| compound | space group | case | method | remark | result |
|---|---|---|---|---|---|
| zinc silicon nitride | No. 156 | - | PET-OMAD-S (machine-learned potential) | - | lowest zone-center optical phonon frequency (negative if imaginary) 181.0 cm-1 |
| Sr$_{2}$PtSO$_{6}$ | No. 12 | - | SevenNet-l3i5 (machine-learned potential) | without LO-TO splitting | highest phonon wavenumber at q = 0 (without LO–TO splitting) 724 cm-1 |
| GaB$_{2}$N$_{2}$As | No. 156 | - | DFT-LDA | - | density of electronic states g(E) within roughly 0.2 eV on either side of the Fermi level 0.034 states/eV per atom |
| Pt$_{4}$SiGe$_{5}$ | No. 44 | on the lattice of Sn4SiGe5 | r2SCAN meta-GGA | doubtful: a control may not isolate what it is meant to, or may not be quite as described | density of electronic states g(E) within roughly 0.2 eV on either side of the Fermi level 0.543 states/eV per atom |
| InSbPAs | No. 25 | +1.5% biaxial strain in the (010) plane | DFT (PBEsol) | - | density of electronic states g(E) within roughly 0.2 eV on either side of the Fermi level 0.262 states/eV per atom; E(ε) − E(0) 2.423 meV/atom; half-trace of the in-plane stress tensor (compression negative) 1.042 GPa |
| ZrW$_{3}$Si$_{8}$ | No. 38 | - | DFT (PBEsol) | - | density of electronic states g(E) within roughly 0.4 eV on either side of the Fermi level 0.434 states/eV per atom |
| MgZn$_{4}$O$_{5}$ | No. 82 | +2% biaxial strain in the (001) plane, other dimensions held | DFT (PBEsol) | - | CBM effective mass 0.18 m_0 |
| TiV2 | Fd-3m | - | PET-OMat-S (machine-learned potential) | without LO-TO splitting | highest phonon wavenumber at q = 0 (without LO–TO splitting) 304 cm-1 |